B2GP-PLYP-D3(BJ)//ωB97X-D3(BJ) run on gaseous La(OH)2⁻, singlet, anion of: dihydroxolanthanum finished: S–T gap E_triplet − E_singlet (without ZPVE) = 0.52 eV
ωB97M-V//ωB97X-D3(BJ) run on gaseous Ru(C2H4)(CO), name: carbonyl(ethylene)ruthenium (remark: a ground state's spin is unsure) finished: S–T gap E_triplet − E_singlet (without ZPVE) = 0.08 eV
B2GP-PLYP-D3(BJ)//ωB97X-D3(BJ) run on gaseous Hf(NEt2)⁺, singlet, cation of: (diethylamido)hafnium finished: S–T gap E_triplet − E_singlet (without ZPVE) = 0.49 eV
ωB97M-V//ωB97X-D3(BJ) run on gaseous RuO2Cl2, name: dichlorodioxoruthenium finished: S–T gap E_triplet − E_singlet (without ZPVE) = 0.41 eV
B2GP-PLYP-D3(BJ)//ωB97X-D3(BJ) run on gaseous Ta(NtBu)(NEtMe), name: (tert-butylimido)(ethylmethylamido)tantalum finished: S–T gap E_triplet − E_singlet (without ZPVE) = 0.57 eV
B2GP-PLYP-D3(BJ)//ωB97X-D3(BJ) run on gaseous IrO2Cl, name: chlorodioxoiridium finished: S–T gap E_triplet − E_singlet (without ZPVE) = 1.01 eV
ωB97M-V//ωB97X-D3(BJ) run on gaseous Ru(allyl)(CO)⁻, singlet, anion of: (allyl)(carbonyl)ruthenium (remark: a ground state's spin is unsure) finished: S–T gap E_triplet − E_singlet (without ZPVE) = 0.10 eV
r2SCAN-D4//ωB97X-D3(BJ) run on gaseous IrMe2⁻, singlet, anion of: dimethyliridium (remark: a ground state's spin is unsure) finished: S–T gap E_triplet − E_singlet (without ZPVE) = 0.42 eV